First-principles data

## alpha-gallium nitride, $\mathrm{V_{N}}$, charge 0, spin 1/2, about Cs symmetry, nucleus: Ga with 4 N at 1.94 to 1.95 Å, 3.2 Å from the atom with the most spin
HSE06 results
quadrupole coupling eQVzz/h of ⁶⁹Ga: 2.94 MHz
field-gradient asymmetry η: 0.41
net spin on the atom (in its Voronoi cell): 0.011 electrons
net s spin on the atom (in its PAW sphere): 0.003 electrons
net p spin on the atom (in its PAW sphere): 0.006 electrons
net d spin on the atom (in its PAW sphere): 0.001 electrons